Calculated properties

Formula; Case; Theory; Remark; Isotropic ¹H hyperfine coupling [MHz]; Principal ¹H hyperfine value (smallest in size) [MHz]; Principal ¹H hyperfine value (middle in size) [MHz]; Principal ¹H hyperfine value (largest in size) [MHz]
a-InGaZnO4; "H atom (neighbours Zn at 1.72 Å (which has 3 O), Zn at 1.81 Å (4 O); nearest O at 2.46 and 2.49 Å; H at 2.21 Å) with the most spin in its sphere at an O vacancy holding two H (charge +1; as two H on metals; the missing O was bonded to 1 Ga and 3 Zn; nearest metals Zn at 1.8 Å, Zn at 1.9 Å, Zn at 2.6 Å, Ga at 3.1 Å and In at 3.4 Å)"; r2SCAN meta-GGA; "a learned potential made the glass; the structure isn't a minimum in HSE06; this form is never the stable one in HSE06"; 717; 716; 718; 718